K₃NS₂O₆·H₂O (P1̄) by r2SCAN with spin–orbit coupling => r2SCAN gap with the coupling 5.51 eV
silver lead indium fluoride AgPbInF₆ (P4₂nm) by r2SCAN with spin–orbit coupling => r2SCAN gap with the coupling 3.18 eV
LiSbBr₄ (P2/m) by r2SCAN with spin–orbit coupling => r2SCAN gap with the coupling 1.92 eV
AlTe (C2/m) by r2SCAN with spin–orbit coupling => r2SCAN gap with the coupling 1.74 eV
Ra₂SbI (R3̄m) by r2SCAN with spin–orbit coupling => r2SCAN gap with the coupling 1.23 eV
Cs₂Te₄O₉ (I4̄2d) by r2SCAN with spin–orbit coupling => r2SCAN gap with the coupling 3.01 eV
LiSr₃Be₃(BO₃)₃F₄ (R3m) by r2SCAN with spin–orbit coupling => r2SCAN gap with the coupling 5.61 eV
rubidium lead mercury selenide Rb₂PbHg₂Se₄ (C2/m) by r2SCAN with spin–orbit coupling => r2SCAN gap with the coupling 1.07 eV
CaZn(TeO₃)₂ (C2/c) by r2SCAN with spin–orbit coupling => r2SCAN gap with the coupling 3.54 eV
Be₂TeSe (P4̄m2) by r2SCAN with spin–orbit coupling => r2SCAN gap with the coupling 2.04 eV
rubidium sodium lithium arsenide RbNaLiAs (R3m) by r2SCAN with spin–orbit coupling => r2SCAN gap with the coupling 0.21 eV
KMgRhCl6 (P312) by r2SCAN with spin–orbit coupling => r2SCAN gap with the coupling 2.19 eV